Re2Te3Se (#2) was studied in r2SCAN+rVV10, where its Re 5d orbital occupancy per atom equals 6.0, its band center ε_5d − E_VBM of occupied Re states equals -3.00 eV, its Te 5s orbital occupancy per atom equals 1.8, its band center ε_5s − E_VBM of occupied Te states equals -11.66 eV, its Te 5p orbital occupancy per atom equals 4.1 and its band center ε_5p − E_VBM of occupied Te states equals -3.47 eV.
Within r2SCAN+rVV10, TcTlRb2I8 (#10) is found to have a Rb 4p orbital occupancy per atom of 6.0, a band center ε_4p − E_VBM of occupied Rb states of -10.70 eV, a Tl 6s orbital occupancy per atom of 1.6, a band center ε_6s − E_VBM of occupied Tl states of -5.39 eV, a Tl 6p orbital occupancy per atom of 1.4 and a Tc 4d orbital occupancy per atom of 5.6.